Computed values

crystal; symmetry; theory; remark; energy difference ΔE with respect to the Cm arrangement having 71% dissimilar-atom pairs [meV/atom]
InGaAlSb3; Cc, no. 9; PBE+D3(BJ); doubtful: it includes the strain energy of another functional's geometry; -1.356